Calculated properties

Task: estimate the r²SCAN result for vacancy-mediated migration of In in dimolybdenum carbide (Mo2C) (Pbcn, #60) (substituting for Mo, with an Mo vacancy partner, cell setting a < c < b) (remark: not checked against measurements).
Answer: solute-vacancy binding energy (positive if they attract) 0.66 eV

Q: What does optB88-vdW//rev-vdW-DF2 give for the reaction Ru(C6H6)(chd)* → Ru(C6H6)* + chd* on Ru(0001) precovered with 3.8 NH per nm² (1.59 nm² cell, chd: 1,3-cyclohexadiene) (remark: the same calculation in rev-vdW-DF2 missed its lab check on clean surfaces' barriers; the clean surface's value is doubtful; only an estimate, as no saddle converged; it binds differently on the clean surface)?
A: The energy of the transition state less that on the clean surface, both relative to the gas is 3.17 eV.

Task: estimate the r²SCAN result for a Ga atom (bonded to 4 O; 3.40 Å from the defect) at an O vacancy (charge +2; the missing O was bonded to 1 In and 1 Ga; nearest metals In at 2.3 Å, Zn at 2.9 Å, Ga at 3.1 Å, In at 3.2 Å and In at 3.3 Å) in InGaZnO4 quenched into the amorphous state at 3 K ps⁻¹ (remark: such values missed their lab check; a learned potential made the glass; includes a lasting rearrangement of the glass).
Answer: quadrupole coupling C_Q of ⁷¹Ga 17.2 MHz and field-gradient asymmetry η 0.87

Q: What does DD-r2SCAN give for a substitutional N impurity at the O site paired with a substitutional S impurity at the O site in beta-gallium oxide (most favourable atomic arrangement for each defect charge) (remark: not checked against measurements)?
A: The lowest principal value of the elastic dipole (positive if it expands the crystal) (charge -1, Fermi level at the valence band top) is 15.2 eV, the middle principal value of the elastic dipole (positive if it expands the crystal) (charge -1, Fermi level at the valence band top) is 17.0 eV and the highest principal value of the elastic dipole (positive if it expands the crystal) (charge -1, Fermi level at the valence band top) is 21.8 eV.